DFT results

GGA-PBE predicts that L10 GaTi has a (ρλ)_ab of 8.602 10⁻¹⁶ Ω m² and a product of resistivity and electron mean free path along the c direction of 12.54 10⁻¹⁶ Ω m².
PET-OMAD-S (machine-learned potential) gives Ir3RhAl4 in Im-3m a volume of 13.3 A^3/atom.
GGA-PBE predicts that C40 niobium disilicide has an electronic density of states near the Fermi level (within about 0.2 eV) of 0.395 states/eV per atom.
PET-MAD-S 1.6 (machine-learned potential) gives InGaN2 in P-4m2 a directionally averaged lattice thermal conductivity κL at room temperature of 95.70 W/m-K, a κL (⊥ c, 300 K) of 104.9 W/m-K, a κph ∥ c at room temperature of 77.29 W/m-K and a Tr(κL)/3 at room temperature with zero isotopic mass variance of 102.6 W/m-K.